Computed values

a single Ga atom inserted into an organosilicate glass network (SiCOH) with a 2:3 ratio of methyl groups to Si atoms (charge 0, mean over cells' lowest sites) was studied in DD-PBE0 on r²SCAN geometries (remark: not checked against measurements; the glass is a bond-switching model), where its solution energy (against a free Ga atom) equals -0.04 eV.
Within PBEsol on rescaled r²SCAN geometries, the Cl interstitial in RuSi in Pm-3m (most stable site, Cl next to 2 Si and 4 Ru, Cl taken from HCl with release of H2) (remark: not checked against measurements; the small cell strains the interstitial, raising its energy) is found to have a solution energy (without zero-point energy) of 9.39 eV and a solution energy (with zero-point energy from r2SCAN) of 9.40 eV.